SiH2N(CH3)2* dissociation to N(CH3)2* and SiH2* on the silicon-terminated hexagonal MoSi2(10-11) surface / harmonic transition-state theory on r2SCAN+rVV10//rev-vdW-DF2 (remark: the same calculation in rev-vdW-DF2 missed its lab check on barriers; further bonds break past the saddle) / log10 of the backward rate constant in s⁻¹ (300 °C, per site at unit coverages) 7.7
O-transfer step from adsorbed MoOBr2 to the Mo(321) surface, MoOBr2* → MoBr2* + O* / harmonic transition-state theory on rev-vdW-DF2 (remark: this method missed its lab check on barriers; further bonds break past the saddle) / log10 of the backward rate constant in s⁻¹ (300 °C, per site at unit coverages) 5.7
the reaction Rh(EtCp)(CO)2* → Rh(cyclo[C(CHCH3)CHCHCHCH])(CO)2* + H* on Rh(111) / harmonic transition-state theory on optB88-vdW//rev-vdW-DF2 (remark: the same calculation in rev-vdW-DF2 missed its lab check on barriers; a ligand is bound by another atom than usual; it probably has a faster way to split) / log10 of the backward rate constant in s⁻¹ (300 °C, per site at unit coverages) 3.8
the reaction SiH2I* → SiH2* + I* on Si/Ti-terminated C54-TiSi2(131) (axes a < b < c) / harmonic transition-state theory on r2SCAN+rVV10//rev-vdW-DF2 (remark: the same calculation in rev-vdW-DF2 missed its lab check on barriers; no saddle was found on the path) / log10 of the backward rate constant in s⁻¹ (300 °C, per site at unit coverages) 5.4
reaction Ru(MeCp)2* → Ru(cyclo[C(CH2)CHCHCHCH])(MeCp)* + H* on Ru(0001) / harmonic transition-state theory on RPBE//rev-vdW-DF2 / log10 of the backward rate constant in s⁻¹ (300 °C, per site at unit coverages) -0.8 / log10 of the reaction probability per collision from the gas (300 °C) -13.5
Ti(CH3)Cl3* + AlI3* ⟶ Ti(CH3)Cl2* + AlClI3* step at the Al-terminated γ-TiAl (110) slab / harmonic transition-state theory on rev-vdW-DF2 (remark: this method missed its lab check on barriers; a bond is so stretched that an adsorbate may be little more than its pieces; the program warned about an electronic state; the path may rise further; only an estimate, as no saddle converged; a reactant or product has no intact minimum; further bonds break past the saddle) / log10 of the backward rate constant in s⁻¹ (300 °C, per site at unit coverages) 3.8
surface reaction Al(CH3)3* + CuI* ⟶ Al(CH3)3I* + Cu* on the Al-terminated (001) slab of θ-phase CuAl2 / harmonic transition-state theory on optB88-vdW//rev-vdW-DF2 (remark: the same calculation in rev-vdW-DF2 missed its lab check on barriers; the surface itself rearranges; only an estimate, as no saddle converged; further bonds break past the saddle) / log10 of the backward rate constant in s⁻¹ (300 °C, per site at unit coverages) 9.5
dissociation of adsorbed AlClI into adsorbed AlCl and I on the Al/Co-terminated CoAl(110) surface / harmonic transition-state theory on r2SCAN+rVV10//rev-vdW-DF2 (remark: the same calculation in rev-vdW-DF2 missed its lab check on barriers; the slab's lower magnetic state isn't used) / log10 of the backward rate constant in s⁻¹ (300 °C, per site at unit coverages) 9.2
Mo(NH3)(CO)3* → Mo(NH3)(CO)2* + CO* on the Mo/N-terminated β-Mo2N(001) surface / harmonic transition-state theory on r2SCAN+rVV10//rev-vdW-DF2 (remark: the same calculation in rev-vdW-DF2 missed its lab check on barriers; the surface itself rearranges; only an estimate, as no saddle converged) / log10 of the backward rate constant in s⁻¹ (300 °C, per site at unit coverages) 5.7
H-transfer step from adsorbed (CH3)2NNH2 to the Cu(111) surface, (CH3)2NNH2* → CH3N(CH2)NH2* + H* / harmonic transition-state theory on RPBE//rev-vdW-DF2 / log10 of the backward rate constant in s⁻¹ (300 °C, per site at unit coverages) 10.7 / log10 of the reaction probability per collision from the gas (300 °C) -15.4
the reaction Ti(NH3)Cl2* → Ti(NH3)Cl* + Cl* on N/Ti-terminated TiN(100) / harmonic transition-state theory on r2SCAN+rVV10//rev-vdW-DF2 (remark: the same calculation in rev-vdW-DF2 missed its lab check on barriers; a lower minimum than the products' lies just after the saddle) / log10 of the backward rate constant in s⁻¹ (300 °C, per site at unit coverages) 12.7
dissociation of adsorbed CH3CCH into CH2CCH* and H* on Si-terminated TaSi2(10-12) / harmonic transition-state theory on optB88-vdW//rev-vdW-DF2 (remark: the same calculation in rev-vdW-DF2 missed its lab check on barriers; the surface itself rearranges) / log10 of the backward rate constant in s⁻¹ (300 °C, per site at unit coverages) 8.3